DFT results

rSCAN gives Sn2GeSi (space group Cm) a theoretical band-gap energy of 0.0 eV.